When Y on the Hf site paired with a vacant O site in ferroelectric orthorhombic hafnium oxide (charge +2, spin 1/2, on the O site with 3 Hf at a mean 2.10 Å, about C1 symmetry, nucleus: O with 3 Hf at 2.03 to 2.18 Å, 4.95 Å from the atom with the most spin) is calculated with hybrid DFT (HSE06) (remark: the electron may be partly the host's own), the net p spin on the atom (in its PAW sphere) is 0.017 electrons.

When Be grain-boundary diffusion in fcc Rh along the Σ5 (310)[001] symmetric tilt boundary is calculated with RPBE (remark: the same calculation in r2SCAN missed its lab check), the segregation energy from its most stable site in bulk Rh (negative if bound) is -0.88 eV.

When a 4-atom W cluster on bare monoclinic WO3(001) (unreacted with the surface) is calculated with r2SCAN+rVV10 (remark: this method missed its lab check; may include a change of the surface itself; an atom lies within the surface; rests on an intact structure that is metastable against reacting with the surface), the energy of the heaped or upright form less the flat-lying form is 0.33 eV.

When gas-phase ligand exchange between TiHI3 and AlH3 to form TiH2I2 and AlH2I is calculated with collision-limit rate theory on ωB97M-V//ωB97X-D3(BJ) (remark: not checked against measurements; no saddle was found, and the real rate may be far lower; the pair may be trapped as a complex), the log10 of an upper bound on the rate constant in cm³ molecule⁻¹ s⁻¹ (100 °C, high-pressure limit) is -12.2, the log10 of an upper bound on the rate constant in cm³ molecule⁻¹ s⁻¹ (200 °C, high-pressure limit) is -11.2, the log10 of an upper bound on the rate constant in cm³ molecule⁻¹ s⁻¹ (300 °C, high-pressure limit) is -10.5 and the log10 of an upper bound on the rate constant in cm³ molecule⁻¹ s⁻¹ (400 °C, high-pressure limit) is -10.1.

When SiH2Cl2* → SiH2Cl* + Cl* on Mo3Si(110), Si-terminated, 3.7 PF3 nm⁻² precoverage (periodic surface cell of 1.35 square nanometres) is calculated with rev-vdW-DF2 (remark: the layer rearranges into a higher form than its reference, and a lower one may exist), the Si-Cl distance in the transition state (breaking bond) is 3.49 Å, the magnitude of the transition state's imaginary frequency (rigid slab) is 23 cm-1, the net Bader charge on the adsorbate in the transition state is -0.86 e and the zero-point correction to the forward barrier is -0.02 eV.

We ran r2SCAN ΔSCF on r2SCAN+rVV10 geometries on an F atom (bonded to S; one of 5 alike) of intact adsorbed SF6 on monoclinic ZrO2(-111) hydroxylated to 4.5 bridged OH groups/nm² (0.75 nm⁻² coverage) (remark: not checked against measurements) and found that its initial-state part of the F 1s shift (relative to F bonded to S in gaseous SF6) is 0.34 eV.

When the aqueous cleavage of the Sn-O bond of SnF3-OSn(OH)3 (a cluster model of SnO2) by HF with H3O⁺ (3 further explicit waters, etchant at 1 mol/L, its parts already together, a path on which the metal first binds the new group) is calculated with ωB97M-V/C-PCM//B3LYP-D4 (remark: this method missed its lab check; the change with temperature is unreliable; the metal has fewer neighbors than in many solids, so may react far more easily than its film; the metal may hold too few waters; ωB97M-V's barriers on metals are below measured ones; forms with a further bridge, which can be much lower, were left out), the log10 of the Eyring rate per bond in s⁻¹ (80 °C, 1 mol/L of preassociated etchant) is 5.7.

We ran r2SCAN on HSE06 geometries on W in an interstitial position in zinc-blende gallium arsenide (F-43m, #216) (charge +1, spin 1/2, about C3v symmetry, nucleus: As with 4 Ga at 2.46 to 2.50 Å and 1 W at 2.89 Å, 2.89 Å from the atom with the most spin, mean of 3 alike) (remark: the isotropic part lacks core polarization; in a test radical the isotropic part was over 25% off the all-electron value) and found that its isotropic ⁷⁵As hyperfine coupling a is -7.73 MHz and its axial ⁷⁵As hyperfine coupling b (A∥ = a + 2b) is -3.17 MHz.

When the product complex of the gas-phase silylation Ta((CH3)3CN)(N(CH3)2)3 + SiH2Cl2 → Ta((CH3)3CN)(N(CH3)2)2(SiHCl2) + HN(CH3)2 (singlet) is calculated with PW6B95-D3(BJ)//ωB97X-D3(BJ) (remark: not checked against measurements), the enthalpy at 298 K relative to the separated reactants is -31.6 kJ/mol.

We ran r2SCAN ΔSCF on r2SCAN+rVV10 geometries on a surface O atom (bonded to 2 Ti, and to Hf of the adsorbate; 1.4 Å below the adsorbate-free surface's top heavy atom; one of 2 alike) beside intact adsorbed HfF4 on hydroxylated (001) face of anatase-phase TiO2 bearing 4.7 terminal OH groups per square nanometer (0.78 nm⁻² coverage) (remark: its lab check passed, but had no case like this; the real surface's full reconstruction is left out) and found that its core-level O 1s binding energy (from the vacuum level of the adsorbate-free surface, calibrated to one measured line) is 535.50 eV, its core-level O 1s binding-energy shift (relative to the substrate's own line) is -0.15 eV, its initial-state part of the O 1s shift (relative to the substrate's own line) is -0.51 eV and its final-state (screening) part of the O 1s shift (relative to the substrate's own line) is 0.36 eV.

We ran DFT (LDA) on vacancy-compensated Zr-doped rocksalt Zn0.67Mg0.33O (Zr on 2.08% and vacancies on 2.08% of all cation sites) (unstressed, disorder represented by a single Zn30Mg16ZrO48 quasirandom cell) (remark: the same calculation in r2SCAN+rVV10 missed its lab check) and found that its energy relative to the wurtzite phase is 14.0 meV per formula unit.

When an O atom (neighbours In at 2.06 Å (which has 5 O), In at 2.08 Å (5 O), In at 2.36 Å (6 O), In at 2.51 Å (6 O)) in In-Zn-O in the amorphous phase (In:Zn at. ratio 1:1) (defect-free, melt-quenched sample 5, broadened by 1 eV, energy scale aligned to the experimental peak of ZnO) is calculated with r2SCAN with half a core hole (remark: such values missed their lab check; a learned potential made the glass), the onset of the O K-edge absorption (where the cross-section reaches 0.25 Mb) is 531.12 eV, the centroid of the O K-edge absorption (over 528 to 548 eV) is 538.14 eV, the peak energy of the O K-edge absorption (1st of 3 peaks) is 533.1 eV, the peak energy of the O K-edge absorption (2nd of 3 peaks) is 536.5 eV and the peak energy of the O K-edge absorption (3rd of 3 peaks) is 540.2 eV.

We ran harmonic transition-state theory on optB88-vdW//rev-vdW-DF2 on the elementary step HI* + O* → OH* + I* on Mo5Si3(110) with Si termination (remark: the same calculation in rev-vdW-DF2 missed its lab check on barriers) and found that its log10 of the forward rate constant in s⁻¹ (200 °C, per site at unit coverages) is 10.1, its log10 of the forward rate constant in s⁻¹ (300 °C, per site at unit coverages) is 10.6, its log10 of the forward rate constant in s⁻¹ (400 °C, per site at unit coverages) is 10.9 and its log10 of the backward rate constant in s⁻¹ (300 °C, per site at unit coverages) is 0.2.

When heavily N-doped Si3Ge (P-4m2) with 3.12% substitution on the Ge sublattice (3.8×10²⁰ cm⁻³) (ordered alloy, periodic neutral dopants, undoped r2SCAN lattice, site symmetry m, no SOC) is calculated with TASK on r2SCAN geometries (remark: not checked against measurements; another form is close in energy, and other methods may prefer it), the shift of the valence band edge on doping (aligned at the host's cores) is -0.021 eV, the spectral weight kept by the valence band edge is 94 %, the share of the valence band edge on N is 0.9 % and the spin splitting of the valence band edge (minority minus majority) is -0.009 eV.

When K on the Si site in β-silicon nitride (-3 charge state, K relaxes to an interstitial-like position next to the vacated site) is calculated with DFT (r2SCAN), the displacement of K from the lattice site is 2.32 Å.

We ran a mean-field microkinetic model on rev-vdW-DF2 (worse than guessing on published processes) on thermal ALD of CuAl2 on Al/Cu-terminated θ-CuAl2(101) from Cu(hfac)2, then AlH(CH3)2 (doses: 10 Pa for 2 s then 100 Pa for 10 s, with 5 s purges, hfac: hexafluoroacetylacetonate) (remark: this model missed its lab check; the precursor already loosens a ligand as it lands; the model has no sink for the precursor's carbon, so any that stays limits growth; saturation is unsure, as dense layers rebuild the surface; no growth of CuAl2, with solid AlF3 favoured; that may be false, as this functional puts deposition too far uphill; the co-reactant alone keeps depositing its own metal) and found that its net Al growth per cycle (100 °C) is 0.00 atoms/nm² and its net Cu growth per cycle (100 °C) is 0.00 atoms/nm².